[rev-vdW-DF2//r2SCAN+rVV10] (100) surface of δ-ZnCl2, ligand transfer Cl* + Al(CH3)3 → CH3* + AlCl(CH3)2, which hands CH3 to a top Zn atom (originally bonded to 4 Cl), simulation cell with a 1.82 nm² cross-section parallel to the surface (remark: not checked against measurements): ΔE_ads before reaction (negative if bound) = -0.44 eV, ΔE_rxn (separated reactants → separated products) = 0.32 eV, reaction energy before product desorption, relative to the separated reactants = -0.12 eV, energy of the desorbed gaseous product relative to its adsorbed state = 0.44 eV, net reaction energy including product desorption, relative to the separated reactants, for the lowest-energy surface form found = 0.23 eV
[RPBE//r2SCAN+rVV10] stepped H-terminated 4H-SiC(0001) surface with bilayer-high steps, reaction SiHCl(g) + H* → SiH2Cl* (insertion in a surface bond) at a surface C atom at a step's edge, cell cross-section 2.62 nm² parallel to the surface (remark: not checked against measurements): adsorption energy of the reactant before it reacts (negative values mean binding) = -0.17 eV, reaction energy ΔE, separated reactants → product = -1.00 eV
[RPBE//r2SCAN+rVV10] F-covered amorphous Al2O3 (7.2 F atoms/nm²), ligand transfer F* + HCl → Cl* + HF, which hands Cl to a top Al atom (originally bonded to 2 O and 2 F), simulation cell with a 1.11 nm² cross-section parallel to the surface (remark: not checked against measurements; one patch of a glass that a learned potential made; the surface is metastable, as it has a lower form): ΔE_ads before reaction (negative if bound) = -0.20 eV, ΔE_rxn (separated reactants → separated products) = 0.29 eV, reaction energy before product desorption, relative to the separated reactants = 0.19 eV, energy of the desorbed gaseous product relative to its adsorbed state = 0.09 eV
[RPBE//r2SCAN+rVV10] bare copper (110) facet, etch step HF(g) → F (on 2 Cu) + H (on 3 Cu) (HF breaking its H-F bond), simulation cell with a 1.08 nm² cross-section parallel to the surface (remark: not checked against measurements): ΔE_ads before reaction (negative if bound) = 0.01 eV, ΔE_rxn (separated reactants → product) = -0.23 eV
[r2SCAN+rVV10] fluorinated β-Ga2O3(010) with 11.6×10¹⁴ F/cm², ligand transfer F* + Ga(CH3)3 → CH3* + GaF(CH3)2, which hands CH3 to a top Ga atom (originally bonded to 3 F and 2 O), simulation cell with a 1.37 nm² cross-section parallel to the surface (remark: not checked against measurements; a ligand has nearly transferred in the adsorbed state; the surface is metastable, as it has a lower form): ΔE_ads before reaction (negative if bound) = -1.36 eV
[HSE06-D3(BJ)//r2SCAN+rVV10] low-quartz SiO2 (0001) surface capped with F at 9.7 atoms per nm², etch step (*O)2SiF2 + CF4(g) → (*O)SiF3 + *OCF3 (CF4 breaking the Si-O back bond), computational cell spanning 1.44 nm² in the surface plane (remark: not checked against measurements): ΔE_ads prior to reaction (< 0 when bound) = -0.12 eV, ΔE (separated reactants → product) = 1.74 eV, reaction energy E_rxn of product formation at the best site located, referenced to infinitely separated reactants = 1.35 eV
[r2SCAN+rVV10] Ge(110) with H termination away from the reaction site, reaction GeCl4(g) → GeCl3* + Cl* (dissociative adsorption) at two bonded surface atoms (bare Ge and bare Ge), cell cross-section 1.36 nm² parallel to the surface (remark: not checked against measurements): adsorption energy of the reactant before it reacts (negative values mean binding) = -0.39 eV, reaction energy ΔE, separated reactants → product = -2.25 eV
[HSE06-D3(BJ)//r2SCAN+rVV10 with a CCSD(T) cluster correction] (110) surface of silicon with every outermost atom terminated by a single fluorine atom, etch step (*Si)SiF3 + HF(g) → *SiH + SiF4(g) (HF breaking the last Si-Si back bond; once the site has reacted with 2 F2), computational cell spanning 1.25 nm² in the surface plane (remark: not checked against measurements): ΔE_ads prior to reaction (< 0 when bound) = -0.17 eV
[HSE06-D3(BJ)//r2SCAN+rVV10 with a CCSD(T) cluster correction] otherwise H-covered Si(001)-2×1, reaction Si2H6(g) → SiH3* + SiH3* (dissociative adsorption; SiH3 goes to the P atom and SiH3 to the Si atom) at the two atoms of one dimer (bare Si and bare P), 2.36 nm² cell (remark: not checked against measurements): adsorption energy of the reactant before it reacts (negative values mean binding) = -0.53 eV
[HSE06-D3(BJ)//r2SCAN+rVV10] NH2/H-terminated AlN(10-10) (one NH2 per surface Al, one H per surface N), reaction N-AlMe2* + NH2 → N-AlMe(CH2)* + NH3 (hydrogen abstraction by a radical; following N-H* + AlMe3 → N-AlMe2* + CH4; the grafted Al is bonded to one N and one NH2 of the surface), calculated in a cell of 0.93 square nanometers (remark: not checked against measurements; no other adsorption site was searched): ΔE_ads of the pre-reaction complex (negative when bound) = -0.17 eV
[HSE06-D3(BJ)//r2SCAN+rVV10] β-Si3N4(0001) with 6.0 NH2 and 6.0 NH per nm², reaction N-MoF5* + NH3 → N-MoF4(NH2)* + HF (co-reactant's ligand exchange; following N-H* + MoF6 → N-MoF5* + HF; the grafted Mo is bonded to one N of the surface; one surface proton has also moved), 1.50 nm² cell (remark: not checked against measurements): adsorption energy of the reactant before it reacts (negative values mean binding) = -0.49 eV, ΔE_rxn from the separated reactants to the separated products = 0.51 eV, E(separated products, best site found) − E(separated reactants) = 0.46 eV, reaction energy ΔE, separated reactants → adsorbed products (before desorption) = 0.00 eV, energy needed to release the adsorbed product into the gas phase = 0.51 eV
[ωB97M-V//r2SCAN+rVV10] H-covered Si(001)-2×1, with one Ge atom just under the site, reaction PH3(g) + H* → PH2* + H2(g) (exchange with a surface group; the two bonds swap partners) at a surface Si atom, 2.36 nm² cell (remark: not checked against measurements): adsorption energy of the reactant before it reacts (negative values mean binding) = -0.28 eV, ΔE_rxn from the separated reactants to the separated products = -0.21 eV, reaction energy ΔE, separated reactants → adsorbed products (before desorption) = -0.25 eV, energy needed to release the adsorbed product into the gas phase = 0.05 eV
[r2SCAN+rVV10] clean GaP(110), reaction PH3(g) → PH2* + H* (dissociative adsorption; PH2 goes to the Ga atom and H to the P atom) at two bonded surface atoms (bare Ga and bare P), 1.25 nm² cell (remark: not checked against measurements): ΔE_ads of the pre-reaction complex (negative when bound) = -0.88 eV, product energy relative to the isolated reactants = -0.86 eV
[rev-vdW-DF2//r2SCAN+rVV10] fluorine-terminated m-HfO2(-111) with a F surface density of 18.3 nm⁻², ligand transfer F* + SiCl4 → Cl* + SiFCl3, which hands Cl to a top Hf atom (originally bonded to 5 F and 3 O; already with 1 Cl in place of as many F), simulation cell with a 1.31 nm² cross-section parallel to the surface (remark: not checked against measurements; the starting surface has a lower form; the surface is metastable, as it has a lower form): ΔE_ads before reaction (negative if bound) = -0.35 eV, ΔE_rxn (separated reactants → separated products) = 1.17 eV, reaction energy before product desorption, relative to the separated reactants = 0.52 eV, energy of the desorbed gaseous product relative to its adsorbed state = 0.65 eV
[r2SCAN+rVV10] bare cobalt (0001) facet, etch step NF3(g) → 2 F (each on 3 Co) + NF (on 3 Co) (NF3 breaking its N-F bond), simulation cell with a 0.84 nm² cross-section parallel to the surface (remark: not checked against measurements): ΔE_ads before reaction (negative if bound) = -0.40 eV, ΔE_rxn (separated reactants → product) = -6.63 eV
[RPBE//r2SCAN+rVV10] clean (2×2)-reconstructed GaAs(111)A surface, reaction In(CH3)3(g) → In(CH3)2* + CH3* (dissociative adsorption; In(CH3)2 goes to the As atom and CH3 to the Ga atom) at two bonded surface atoms (bare Ga and bare As), cell cross-section 1.66 nm² parallel to the surface (remark: not checked against measurements): adsorption energy of the reactant before it reacts (negative values mean binding) = 0.23 eV, reaction energy ΔE, separated reactants → product = -0.31 eV